First-principles data

gaseous ReMe4⁻, singlet, anion of: tetramethylrhenium by ωB97X-D3(BJ) → net atomic charge of rhenium in the Hirshfeld scheme 0.19 e, Hirshfeld charge q(CH3) of each methyl ligand -0.30 e
a-InGaZnO (In:Ga:Zn = 4:1:1), H on metal at an O vacancy holding one H (charge -1; with two electrons trapped on metals) by LAK on r2SCAN geometries (remark: such values missed their lab check, which had only other elements; a learned potential made the glass; most sites may ionize in a larger cell; some sites aren't minima in HSE06; some sites include a lasting rearrangement of the glass; most sites are probably less stable than at charge +1) → average absolute value of C_Q(²H) across 10 sites 0.061 MHz, min. absolute ²H QCC (C_Q, 10 sites) 0.029 MHz, ²H quadrupole coupling e²qQ/h (C_Q), largest magnitude among 10 sites 0.099 MHz, 1σ dispersion in the magnitude of C_Q (e²qQ/h) for ²H over 10 sites 0.021 MHz
aqueous speciation reaction [MoO₂(OH)₂(H₂O)] + C₂H₂O₄ = [MoO₂(C₂O₄)(H₂O)₂] + H₂O, ligand, in any protonation state: oxalate by r2SCAN-D4/SMD//B3LYP-D4 with 12 explicit outer waters (remark: not checked against measurements, and ωB97M-V/SMD's mean absolute error on binding constants is 1.8 log units) → base-10 logarithm of the equilibrium constant at 25 °C 4.7
Nb₂B₃ (space group Cmcm), r2SCAN structure, axes c < a < b by LAK → Fermi velocity averaged over the Fermi surface 7.11 ×10⁵ m/s
CO₂ on the chlorinated monoclinic HfO₂ (1̄11) surface (Cl: 2.3 terminal, 6.9 bridging per nm²), coverage 0.76 per nm², intact by rev-vdW-DF2//r2SCAN+rVV10 (remark: not checked against measurements) → ΔE_ads (negative means binding) -0.19 eV
an adlayer of CH3O on Si-terminated C49-TiSi2(021) (axes a < c < b), 1.36 nm² cell by rev-vdW-DF2 (remark: not checked against measurements; the surface itself rearranges; may be far too high, as forms that rebuild the surface were set aside) → Ē_f per adsorbate (θ = 12.5 nm⁻², zero of energy: CH₄(g), H₂O(g), H₂(g)) 0.51 eV
a-InGaZnO (In:Ga:Zn = 10:1:1), In atom (bonded to 5 O at 2.08 to 2.16 Å), defect-free, quenched sample 3 by r²SCAN (remark: such values missed their lab check, which had only other elements; a learned potential made the glass) → ¹¹⁵In quadrupolar coupling constant C_Q 189 MHz, asymmetry parameter of the nuclear quadrupole interaction 0.48
pristine NiSi(010) in the Pnma setting with b as the smallest lattice parameter, reacted HBr (split into Br (on Si) and H (on Si)), coverage 0.89 per nm² by r2SCAN on r2SCAN+rVV10 geometries (remark: the thin slab distorts; the surface is metastable, as it has a lower form; other products may be lower) → work function after adsorption 4.94 eV
Ti₃AlC(001)/a-HfO₂/Ti₃AlC(001) stack, model's 52 O atoms bonded to three Hf in the amorphous HfO2 in a stack by PBEsol on r2SCAN geometries (remark: atoms' shifts narrowly missed their lab check; one small model of the interface; the stack's own moments are left out; the shift's zero is unsure by a few tenths of an eV) → avg. initial-state O 1s BE shift vs. the mean BE in a-HfO₂, 3–5.5 Å from the metal -0.06 eV, minimum O 1s initial-state CLS with respect to the average line position 3–5.5 Å from the metal in a-HfO₂ -0.66 eV, maximum initial-state ΔEB(O 1s) relative to the mean EB at 3–5.5 Å from the metal in amorphous HfO₂ 0.48 eV
bare Mo(110) against SiOCH (modelled by methylated amorphous SiO₂ with 2.8 Si-CH₃ and 1.4 OH per nm²), initial uptake of bis(ethylcyclopentadienyl)ruthenium after the inhibitor pyridine (100 Pa; a full layer wherever it stays), precursor at 10 Pa by transition-state theory on r2SCAN+rVV10 (no better than guessing on published processes) (remark: this method missed its lab check on sticking probabilities; first steps on ideal surfaces, not a film's selectivity; one patch of a glass that a learned potential made; the slab may have a lower form; this approach missed its lab check on selectivity; uptake on Mo(110) may be too high; uptake on SiOCH may be too high) → log10 of the relative uptake rate on Mo(110) versus SiOCH at 250 °C 3.6, log10 of the relative uptake rate on Mo(110) versus SiOCH at 350 °C 2.1
a-InGaZnO (In:Ga:Zn = 1:2:1), In atom (neighbours O at 2.11, 2.11, 2.13 and 2.17 Å; H at 1.88 Å; nearest metal Ga at 3.06 Å; 1.88 Å from the defect) at an O vacancy holding one H (charge +1; as H on metal; the missing O was bonded to 2 In and 1 Ga; nearest metals In at 2.0 Å, In at 2.1 Å, Ga at 3.0 Å, In at 3.3 Å and Zn at 3.3 Å) by LAK on r2SCAN geometries (remark: such values missed their lab check, which had only other elements; a learned potential made the glass) → ¹¹⁵In quadrupolar coupling constant C_Q 164 MHz, asymmetry parameter of the nuclear quadrupole interaction 0.63
alpha-quartz SiO₂, pair made of a C-for-O substitution and Na in an interstitial position, charge -1, atom: Na with 5 O at 2.14 to 2.61 Å and 1 Si at 2.74 Å, part of the defect by HSE06 ΔSCF on r2SCAN geometries (remark: such values missed their lab check, which had only other elements) → Na 1s core-level shift with respect to the sodium interstitial in the +1 charge state -2.61 eV
H/Si(110), reaction H* + H* → H2(g) (recombinative desorption) at two bonded surface atoms (Ge-H and Ge-H), 1.25 nm² cell by transition-state theory on HSE06-D3(BJ)//r2SCAN+rVV10 (remark: r2SCAN+rVV10 missed its lab check on barriers; a higher saddle may lie on the way; other bonds change too; the surface rearranged as it relaxed) → log10 of the rate constant in s⁻¹ at 400 °C -4.5, log10 of the rate constant in s⁻¹ at 600 °C -0.3, log10 of the rate constant in s⁻¹ at 800 °C 2.4, log10 of the rate constant in s⁻¹ at 1000 °C 4.2
180° DW on (100) in o-ZrO₂ (Pca21), with the tetragonal pattern reversed and the polar layers in register by GGA-PBEsol (remark: not checked against measurements) → DW energy 231.2 mJ/m², barrier for the whole wall to move one step with oxygen crossing the cation plane 26.9 mJ/m², ΔP across the wall, with O crossing the cation plane 132.6 μC/cm²
the gas-phase ion-pair formation e⁻ + GeF(OH)2 → Ge(OH)2⁺ + F⁻ + e⁻ by r2SCAN-D4//ωB97X-D3(BJ) (remark: not checked against measurements) → reaction threshold energy from thermochemistry at 0 K 9.53 eV
carbon-depositing step CCHCHCH(C)O* → CCHCHCHO* + C* on the (101̄1) face of ruthenium by r2SCAN+rVV10//rev-vdW-DF2 (remark: not checked against measurements) → reaction energy at infinite separation of the adsorbed species -1.40 eV